| crystal | space group | system | functional | remark | result |
|---|---|---|---|---|---|
| polar orthorhombic (Pca21) Hf0.5Zr0.5O2 with Te on 6.25% of the cation sites | - | stress-free, one quasi-random Hf15Zr15Te2O64 cell, uniform polarization reversal with the polar and spacer layers swapping roles | r2SCAN+rVV10 | - | anion switching displacement relative to the cations (mean) 0.557 Å; path-averaged effective charge of an anion -1.88 e |
| CaZnPb | P63/mmc | r2SCAN structure | r2SCAN + Boltzmann transport with a constant mean free path | this method missed its lab check; the mean Hall coefficient's sign depends on the scattering that is assumed; so anisotropic that a polycrystal's value can lie far from the mean | weak-field ordinary Hall coefficient at 295 K with the magnetic field along the a axis -67.3 ×10⁻¹⁰ m³/C; ordinary part of the weak-field Hall coefficient at 295 K for H//c (R_H < 0 if electron-like) -20.3 ×10⁻¹⁰ m³/C; 295 K ordinary Hall coeff. (low field, avg. over directions, − for electrons, + for holes) -51.6 ×10⁻¹⁰ m³/C |
| amorphous In-Zn oxide (In:Zn = 1:5) | - | Zn atom (with a share of the trapped electrons; neighbours O at 2.01, 2.05 and 2.21 Å; nearest metal Zn at 2.68 Å; 2.54 Å from the defect) at interstitial H (charge -1; as a hydroxyl; nearest metals In at 2.3 Å, Zn at 2.4 Å, Zn at 2.5 Å, Zn at 2.5 Å and Zn at 2.6 Å) | r2SCAN ΔSCF | not checked against measurements; a learned potential made the glass; metals trap two of the electrons, and in HSE06 such forms are almost never as stable as charge +1; without the cell's charged background, about 0.2 eV higher per unit of positive charge | E_B(Zn 2p) − ⟨E_B(Zn 2p, defect-free film)⟩ 0.52 eV |
| decomposition of the MoF adsorbate to Mo and F adatoms on silicon-terminated Mo3Si(110) | - | - | RPBE//rev-vdW-DF2 | the saddle has no imaginary mode on a rigid slab; an earlier saddle may be higher | reaction barrier measured from the adsorbed reactant 1.10 eV |
| amorphous InGaZnO4 of low density (5.53 g/cm³) | - | O atom (neighbours Zn at 2.01 Å (which has 4 O), Zn at 2.10 Å (4 O), In at 2.13 Å (4 O), In at 2.28 Å (6 O); 2.85 Å from the defect) at an O vacancy (charge 0; the missing O was bonded to 1 In, 1 Ga and 2 Zn; nearest metals Ga at 1.6 Å, Zn at 1.8 Å, In at 2.2 Å, Zn at 2.6 Å and Ga at 3.5 Å) | HSE06 ΔSCF on r2SCAN geometries | not checked against measurements; a learned potential made the glass | E_B(O 1s) − ⟨E_B(O 1s, defect-free film)⟩ 0.15 eV |
| Si0.5Ge0.5(001)-2×1 with Cl surface coverage, in-plane lattice constant fixed to that of Si (ε = −2.0%) | - | reaction SiCl2(g) + Cl* → SiCl3* (insertion in a surface bond) at a surface Si atom, surface cell area 2.36 nm² | r2SCAN+rVV10 | not checked against measurements; one random arrangement of the alloy | surface reaction barrier from the adsorbed reactant, E_act 0.33 eV; E_TS − E(separated reactants) 0.02 eV; E_a,rev 1.72 eV; overall barrier height, largest energy difference between any state and a later, higher one 0.33 eV |
| one adsorbed Cu atom at a step along the close-packed direction of Cu(100) with an alternating Cu–Si edge | - | - | GGA-PBEsol | the same calculation in r2SCAN+rVV10 missed its lab check on metal adatoms; the added element's arrangement is assumed | adatom binding energy at the foot of the step, relative to the free atom (negative if bound) -3.747 eV |
| homonuclear pair of neutral manganese atoms in isolation | - | lowest state found, referenced to the free atoms | scalar-relativistic MP2 | not checked against measurements | interatomic potential energy U(r) at r = 0.25 Å 6957.5 eV; interatomic potential energy U(r) at r = 0.3 Å 4451.7 eV; interatomic potential energy U(r) at r = 0.35 Å 3004.0 eV; interatomic potential energy U(r) at r = 0.4 Å 2124.3 eV; interatomic potential energy U(r) at r = 0.45 Å 1538.4 eV; interatomic potential energy U(r) at r = 0.5 Å 1074.8 eV |
| gas-phase reaction HfCp2Cl2 + SiH3OH → Hf(OSiH3)Cp2Cl + HCl | - | second reactant: a molecular model of a lone silanol, in its smallest model; surface modeled: silica | PW6B95-D3(BJ)//ωB97X-D3(BJ) | not checked against measurements; the saddle lies below the separated products | enthalpy barrier at 298 K with respect to the free reactants on the singlet potential energy surface 4.0 kJ mol⁻¹ |
| H⁻ + SiCl⁺ ion-pair channel of gas-phase SiHCl under electron impact | - | - | B2GP-PLYP-D3(BJ)//ωB97X-D3(BJ) | not checked against measurements | thermochemical onset at 0 K 9.77 eV |
| cubic cobalt disilicide | Fm-3m, no. 225 | Li(Co) center, rich conditions defined by equilibrium with the elemental solids or by vacancy formation energies falling to zero, other intermetallic or compound phases disregarded | r²SCAN | not checked against measurements | solution energy of Li under Co-rich conditions, relative to bulk Li 2.30 eV; solution energy of Li under Si-rich conditions, relative to bulk Li 1.07 eV |
| cubic gallium monoarsenide | F-43m, no. 216 | thallium replacing gallium at the intrinsic stacking fault on the (111) plane, net charge 0 e | HSE06 on r2SCAN geometries (VASP) | not checked against measurements | segregation energy at the site closest to the fault plane (negative = bound) -0.032 eV |